DFT results

* CsCeMnO3 in Cmcm: r2SCAN+U bulk modulus 44 GPa